Computed values

Crystal & Symmetry & System & Theory & Remark & Isotropic ²⁹Si hyperfine coupling a [MHz] & Axial ²⁹Si hyperfine coupling b (A∥ = a + 2b) [MHz] \\
\hline
Si & - & B$_\text{Si}$-Cr$_\text{i}$, charge 0, spin 5/2, about C3v symmetry, nucleus: Si with 4 Si at 2.35 to 2.36 Å, 4.61 Å from the atom with the most spin, mean of 3 alike & HSE06 hybrid DFT & the isotropic part lacks core polarization & -3.10 & -0.22 \\
beta-Si$_{3}$N$_{4}$ & - & P$_\text{Si}$-P$_\text{Si}$, charge -1, spin 1/2, about C1 symmetry, nucleus: Si with 4 N at 1.73 to 1.76 Å, 2.99 Å from the atom with the most spin & PBEsol on HSE06 geometries & this charge is never the stable one; the isotropic part lacks core polarization & -38.3 & -1.65 \\
4H-SiC & P63mc & Al on Si's site next to interstitial O, 4H polytype, charge 0, spin 1/2, on the quasi-cubic site of Si, about Cs symmetry, nucleus: Si with 4 C at 1.87 to 1.89 Å, 4.48 Å from the atom with the most spin, mean of 2 alike & r2SCAN on HSE06 geometries & the isotropic part lacks core polarization & -11.6 & -1.54 \\